compound, case, theory, remark, result
substitutional Ru at the Al site of the Σ5 (310)[001] symmetric tilt grain boundary in CsCl-type NiAl, 1 solute atom per 0.78 nm², RPBE, not checked against measurements, "effect of solute on work of separation, per solute atom, Rice-Wang (positive = cohesion-enhancing, negative = embrittling), without solute rearrangement to other surface sites 0.58 eV"
Ru at the Σ11 (332)[1-10] symmetric tilt grain boundary in fcc Cu, one solute atom per 1.20 nm², GGA-PBEsol, only its sign in r2SCAN was checked against measurements, "change in ideal work of separation per segregant atom, Rice-Wang thermodynamic model, segregant at its most favourable site on either fracture surface (negative if embrittling) 0.11 eV"
S on the Al site at the coincidence interface between RuAl(110) and N-terminated TiN(111), "one impurity atom per 1.64 nm², near-coincidence match of 13:21 surface cells, in-plane rotation 11.3°, misfit accommodated by straining TiN 1.7% and -1.2%", RPBE, "the same calculation in r2SCAN missed its lab check; an idealized interface, with no sites tried inside the TiN", "free-surface minus interface segregation energy per solute atom (Rice-Wang, negative = embrittling), with the solute on the TiN fracture surface 2.63 eV"
sulfur substituted for silicon at the (113) twin boundary in C54-structured TiSi₂, "one solute per 0.72 nm² of boundary, lattice parameters ordered a < b < c", RPBE, not checked against measurements; the fracture surfaces are metastable, "change in ideal work of separation per segregant atom, Rice-Wang thermodynamic model, segregant at its most favourable site on either fracture surface (negative if embrittling) -1.46 eV"